First-principles data

gaseous PMe2(iPr)⁺ (doublet, cation of: isopropyldimethylphosphine) was studied in ωB97X-D3(BJ), where its minimum center–ligand bond length r(P–C) equals 1.790 Å, its longest centre–ligand distance r_max(P–C) equals 1.809 Å, its smallest C–P–C bond angle equals 112 deg and its max. bond angle C-P-C equals 114 deg.
gaseous PMe2(tBu) was studied in PBE0-D3(BJ), where its min. d(P-C) (central atom–ligand) equals 1.840 Å, its maximum centre–ligand P–C bond distance equals 1.879 Å, its IAO atomic charge at the P centre equals 0.53 e and its net Bader charge on the P center equals 1.47 e.